First-principles data

Calculations on tetragonal Ti<sub>5</sub>SiSb<sub>2</sub> in I4/mcm, #140 with r2SCAN+rVV10 yield a magnetic moment of 0.00 μB per atom.
With r2SCAN, we obtain for tetragonal ScHf<sub>4</sub>NbSi<sub>4</sub> in P4/m, #83 a magnetic moment of 0.07 μB per atom.
With r2SCAN+rVV10, we obtain for tetragonal LiIn<sub>7</sub>Te<sub>4</sub>Se<sub>16</sub> in I-4, #82 (remark: the magnetic order is undecided) a magnetic moment of 0.07 μB per atom.
With r2SCAN, we obtain for cubic LiHf<sub>3</sub>As<sub>4</sub> in Pm-3m, #221 a magnetic moment of 0.00 μB per atom.
With r2SCAN+rVV10, we obtain for antiperovskite Yb<sub>3</sub>SnO in Pm-3m, #221 a magnetic moment of 0.00 μB per atom.
With r2SCAN, we obtain for tetragonal Hf<sub>4</sub>FeBi<sub>2</sub> in I4/mcm, #140 a magnetic moment of 0.20 μB per atom.
With r2SCAN, we obtain for rhombohedral Ba<sub>3</sub>(BO<sub>3</sub>)<sub>2</sub> in R-3c, #167 a magnetic moment of 0.00 μB per atom.
Calculations on triclinic Bi<sub>3</sub>Ge<sub>6</sub>WO<sub>18</sub> in P1, #1 with r2SCAN (remark: the magnetic order is undecided) yield a magnetic moment of 0.04 μB per atom.
Calculations on YSiTe3 in P21/m with r2SCAN+rVV10 yield a magnetic moment of 0.00 μB per atom.
With r2SCAN+rVV10, we obtain for α-MnS in Fm-3m a magnetic moment of 0.00 μB per atom.
With r2SCAN, we obtain for hexagonal Ti<sub>3</sub>FePd<sub>12</sub> in P-6m2, #187 a magnetic moment of 0.00 μB per atom.
Calculations on orthorhombic Ca<sub>2</sub>Hg in Pnma, #62 with r2SCAN yield a magnetic moment of 0.00 μB per atom.